Formula  Space group  Case  Functional  Remark  Result  experimental value
Sn5TeSe5  P-1  neutral Se-on-Sn antisite (site 1 of 3), 33-atom cell  HSE06  -  mean density of states in a window of roughly ±0.4 eV centred on EF 0.337 states/eV per atom  -
SrAuZnSi2  I-4m2  (100) surface, 8.5 Å film  r2SCAN+SOC  -  mean density of states in a window of roughly ±0.2 eV centred on EF 0.337 states/eV per atom  -
Cs2LiBi  Cmcm  Sn on the Bi site, 1 in 8  LDA  doubtful: it includes the strain energy of another functional's geometry  substitution energy E_sub 1.57 eV  -
Ca3Ag2Ge4  C2/m  -  PBEsol  -  volume per atom 21.5 Å3/atom  -
Nb5MoC6  P-62m  -  SevenNet-l3i5 (machine-learned potential)  -  bulk elastic modulus 262 GPa  -
MnGaB(110)  Cmmm  11.1 Å film  HISS  -  total magnetic moment per atom 0.93 μB per atom  -
cesium hexabromotungstate(IV) (Cs2WBr6)  Fm-3m  (111) surface plane, 18.3 Å film  BEEF-vdW  -  mean density of states in a window of roughly ±0.2 eV centred on EF 1.466 states/eV per atom  -
Au6AgSn8(0001)  R-3  12.5 Å film  HSE06  -  mean density of states in a window of roughly ±0.2 eV centred on EF 0.392 states/eV per atom  -
strontium carbonate (SrCO3)  Ama2  -  LDA  doubtful: it includes the strain energy of another functional's geometry  formation energy per atom -2.51 eV atom⁻¹  SrCO3 (strontianite, Pnma): formation enthalpy = -1218.7 kJ/mol (298 K)
PtNi2Cu3  R-3m  -  PBEsol+DMFT  -  long-time d-shell moment in the paramagnet (maximum over sites) 0.594 Bohr magnetons; max. d-shell μ_inst 1.019 Bohr magnetons; quasiparticle mass renormalization 2.004  -
BiGaSnTe  R3m  P on the Sn site, 1 in 7  r2SCAN+rVV10  -  mean density of states in a window of roughly ±0.4 eV centred on EF 0.157 states/eV per atom  -
Sr5Ca2  C2/m  (110) surface, 10.6 Å film  r²SCAN  -  calculated electronic band gap 0.00 eV  -